Simulation summary

the gas-phase dissociative electron attachment e⁻ + Si(O)HMe → SiHMe + O⁻; B2GP-PLYP-D3(BJ)//ωB97X-D3(BJ) (remark: not checked against measurements); thermodynamic energy threshold E_thr at 0 K 5.12 eV
gas-phase ion-pair formation e⁻ + BMe2(CH2tBu) → BMe2⁺ + CH2tBu⁻ + e⁻; r²SCAN-D4//ωB97X-D3(BJ) (remark: not checked against measurements); thermodynamic energy threshold E_thr at 0 K 10.02 eV
niobium–tin neutral-atom pair in isolation, lowest state found, impact parameter b = 0, vs. Ecm; scalar-relativistic MP2 (remark: not checked against measurements); turning-point distance for a collision energy of 1 eV 2.050 Å; turning-point distance for a collision energy of 3 eV 1.957 Å; turning-point distance for a collision energy of 10 eV 1.750 Å; turning-point distance for a collision energy of 30 eV 1.504 Å; turning-point distance for a collision energy of 100 eV 1.211 Å
indium zinc oxide (amorphous, 1 In per 5 Zn), O atom (bonded to 2 In and 2 Zn at 1.97 to 2.23 Å), defect-free, melt-quenched sample 1; r²SCAN with semicore states (remark: such values missed their lab check; a learned potential made the glass); ¹⁷O quadrupole coupling constant (C_Q) -1.65 MHz